{"formula": "AgI", "sg": "F4̄3m, cubic", "xc": "r2SCAN", "remark": "a coarse k-mesh leaves it low", "electronic permittivity": 4.7, "expt.": "electronic permittivity 4.9 (zincblende)"}
{"formula": "AgInS₂", "sg": "I4̄2d, tetragonal", "xc": "r2SCAN", "remark": "a coarse k-mesh leaves it low", "electronic permittivity": 6.4}
{"formula": "Te", "sg": "P3₁21, trigonal", "xc": "r2SCAN", "remark": "a coarse k-mesh leaves it low", "electronic permittivity": 25.8, "expt.": "Te (phase not stated): electronic permittivity 23 (single crystal, in the basal plane, square of the index at 7-20 um, infrared interference)"}
{"formula": "Al2O3", "sg": "R-3c", "xc": "r2SCAN", "remark": "a coarse k-mesh leaves it low", "electronic permittivity": 3.1, "expt.": "electronic permittivity 3.1 (single crystal, 300 K)"}
{"formula": "AlInP₂", "sg": "P4̄m2, tetragonal", "xc": "r2SCAN", "remark": "a coarse k-mesh leaves it low", "electronic permittivity": 8.2}
{"formula": "ZnSnP2", "sg": "I-42d", "xc": "r2SCAN", "remark": "a coarse k-mesh leaves it low", "electronic permittivity": 9.9, "expt.": "electronic permittivity 8.08 (chalcopyrite, 300 K)"}
{"formula": "SiC", "sg": "P63mc (4H)", "xc": "r2SCAN", "remark": "a coarse k-mesh leaves it low", "electronic permittivity": 6.6}
{"formula": "BN", "sg": "F4̄3m, cubic", "xc": "r2SCAN", "remark": "a coarse k-mesh leaves it low", "electronic permittivity": 4.5, "expt.": "electronic permittivity 4.5 (cubic, 300 K)"}